[PET-OMAD-S (machine-learned potential)] Y2AgSn (P4/mmm): lowest optical-branch frequency at the BZ center (negative for an imaginary mode) = 42.06 cm^-1
[PBEsol] SrThCl₆ (R3̄), strained +0.75% in shear between [112̄0] and [0001]: lowest optical-branch frequency at the BZ center (negative for an imaginary mode) = 47.70 cm^-1, average high-frequency dielectric constant = 2.951, direction-averaged n(0) = 1.718
[PET-MAD-S 1.6 (machine-learned potential)] Zr₂PtAu (P4/mmm) (remark: doubtful: it relaxed to a cell whose proportions differ from the given one's by over 8%): lowest optical-branch frequency at the BZ center (negative for an imaginary mode) = 18.55 cm^-1
[PBEsol] MoHfTaC3 (Imm2): lowest optical-branch frequency at the BZ center (negative for an imaginary mode) = 111.8 cm^-1